{"compound": "Zn at the Σ13 (31-40)[0001] STGB in hcp Ru", "system": "most stable site, solute coverage of 1 atom per 0.83 nm²", "method": "r²SCAN", "d_min(Zn-Ru) at the Zn solute [Å]": 2.43, "Bader charge of the Zn solute [e]": 0.24, "volume of the Voronoi polyhedron around the Zn solute [Å³]": 13.9}
{"compound": "Σ3 (112)[1-10] symmetric tilt CSL boundary in CsCl-type RuAl with Al substituted by Zn", "system": "most stable site, solute coverage of 1 atom per 0.87 nm²", "method": "r²SCAN", "remark": "the host has moments that may be an artifact", "d_min(Zn-Ru) at the Zn solute [Å]": 2.57, "d_min(Zn-Al) at the Zn solute [Å]": 2.63, "Bader charge of the Zn solute [e]": 0.18, "volume of the Voronoi polyhedron around the Zn solute [Å³]": 13.7}